First-principles data

## InRhCu10 (Cm)
DFT-r2SCAN results
enthalpy of formation: 0.01 eV per atom

## CaO<sub>3</sub>Sr<sub>2</sub> (P-3m1), Rb on the Sr site, 1 in 8
DFT-PBEsol results
total magnetization of the cell: 0.991 Bohr magnetons
max. atomic spin moment m<sub>s</sub>: 0.128 Bohr magnetons

## Ag<sub>3</sub>Cd<sub>2</sub>CuGe<sub>2</sub>Se<sub>4</sub>Te<sub>4</sub> (P1)
DFT-r2SCAN results
enthalpy of formation: -0.29 eV per atom

## InSbS (C2/m), sheet, 4 layers
HSEsol results
EA: 3.85 eV

## TiZnZr<sub>4</sub> (P4/mmm), (1 1 0) surface, 6.5 Å film
DFT-PBEsol results
E<sub>vac</sub> − E<sub>F</sub>: 3.93 eV

## Sr2Ru2O7 (I41/amd), Se substituting for O (next to 4 Sr), 1 in 28
DFT-PBEsol results
remark: doubtful
substitution energy E<sub>sub</sub>: 3.89 eV

## CrMoNb (Imma)
DFT-HSE06 results
volume per atom: 15.2 Å3/atom

## Mo2VSe5Te (Cm), sheet, 1 layer
BEEF-vdW results
total magnetic moment per atom: 0.11 Bohr magnetons per atom

## ScIn2Ga3N6 (P3m1), C substituting for N (next to 3 Ga and 1 Sc), 1 in 24
DFT-HSE06 results
theoretical largest energy gap near the Fermi level: 1.225 eV
theoretical E<sub>gap</sub> (HOMO-LUMO): 1.225 eV
total magnetization of the cell: 1 Bohr magnetons
max. atomic spin moment m<sub>s</sub>: 0.529 Bohr magnetons

## Na3Cu2SbO6 (C2/m), Ag substituting for Cu, 1 in 6
DFT-PBEsol results
remark: not the ground state
total magnetization of the cell: 4 Bohr magnetons
max. atomic spin moment m<sub>s</sub>: 0.587 Bohr magnetons

## orthorhombic AgCNS (Pnnm), Au on the Ag site, 1 in 8
DFT-r2SCAN results
lattice parameter along the a axis: 7.097 Å
mean distance between the dopant and the closest atom: 1.989 Å
change in average atomic volume: -0.702 %

## Z-phase CrNNb, (1 0 1) surface, 8.3 Å film
DFT-r2SCAN results
average distance from each atom to its closest neighbor: 2.039 Å
slab thickness between the outermost nuclei: 7.523 Å
separation of the closest pair of atoms: 1.923 Å

## H<sub>3</sub>KO<sub>2</sub> (P2<sub>1</sub>/c), Ba on the K site, 1 in 8
r²SCAN+rVV10 results
remark: doubtful: it includes the strain energy of another functional's geometry
substitution energy E<sub>sub</sub>: 0.90 eV

## Au<sub>3</sub>Rh<sub>2</sub>Y<sub>3</sub>, film with its surfaces parallel to the (10-10) planes, about 12 Å thick (on the ordered crystal's own axes), with Pd for the outermost Rh
DFT-HSE06 results
remark: doubtful
DOS within ~0.2 eV of E<sub>F</sub>: 0.485 states/eV per atom

## ordered InSe<sub>0.75</sub>S<sub>0.25</sub>, Ga on the In site (site 1 of 4) in a sheet, 6.25% Ga
PBEsol+D3(BJ) results
theoretical largest energy gap near the Fermi level: 1.469 eV
theoretical E<sub>gap</sub> (HOMO-LUMO): 1.469 eV

## CuPd<sub>2</sub>Pt (Cmcm), (0 0 1) surface, 7.6 Å film
DFT-r2SCAN results
E<sub>vac</sub> − E<sub>F</sub>: 5.25 eV

## copper monoxide (CuO) (I4/m)
DFT-PBEsol results
DOS within ~0.2 eV of E<sub>F</sub>: 0.552 states/eV per atom

## ordered Sr<sub>0.2</sub>Ca<sub>0.8</sub>S (C2/m), neutral Li interstitial, 30-atom cell
DFT-HSE06 results
theoretical largest energy gap near the Fermi level: 3.416 eV
theoretical E<sub>gap</sub> (HOMO-LUMO): 0.000 eV

## V4ZnC2S (P-6m2), neutral Zn-on-C antisite, 32-atom cell, from the pure elements
DFT-r2SCAN results
E<sub>form</sub>: 4.94 eV

## Al<sub>3</sub>Nb<sub>3</sub>Pd<sub>2</sub> (P-62m)
mBEEF results
DOS within ~0.4 eV of E<sub>F</sub>: 0.555 states/eV per atom

## Au2Ag (I41/amd)
DFT-HSE06 results
DOS within ~0.4 eV of E<sub>F</sub>: 0.259 states/eV per atom

## F<sub>6</sub>GaNi (R-3), (10-10) surface, 4.2 Å film
DFT-HSE06 results
max. atomic spin moment m<sub>s</sub>: 2.192 Bohr magnetons

## Sn2GeSi2 (Imm2)
SCAN results
DOS within ~0.4 eV of E<sub>F</sub>: 0.069 states/eV per atom

## IrSiTe (P2<sub>1</sub>/c)
PET-OMat-S (machine-learned potential) results
volume per atom: 19.7 Å3/atom